First-principles data

Crystal	Case	Functional	Remark	Bond distance of the new O-Zr bond in the final state [Å]
hydroxylated monoclinic ZrO$_2$($\bar{1}$11) with 4.5 bridging OH nm⁻²	reaction C2H5O* + H2O → EtOH + OH* at a full inhibitor layer of ethanol (bound by EtOH + OH* → C2H5O* + H2O; 4.5 per nm²), 1.33 nm² supercell	r2SCAN+rVV10	other bonds change too	2.18